Simulation summary

At the TASK on r²SCAN+rVV10 geometries level, HfS2 (P-3m1) with As on 1.04% of the S sites (3.1×10²⁰ cm⁻³) (bulk layered crystal, periodic array of neutral dopants, at the undoped r2SCAN+rVV10 lattice, no spin-orbit coupling) (remark: not checked against measurements) shows an As contribution to the conduction band minimum of 0.1 % and a conduction-band-edge spin splitting ΔEc (minority − majority) of 0.004 eV.